Calculated properties

We ran B2GP-PLYP-D3(BJ)//ωB97X-D3(BJ) on the gas-phase ion-pair formation e⁻ + Y(NH2)2 → Y(NH2)⁺ + NH2⁻ + e⁻ (remark: not checked against measurements) and found that its thermodynamic energy threshold E_thr at 0 K is 9.01 eV.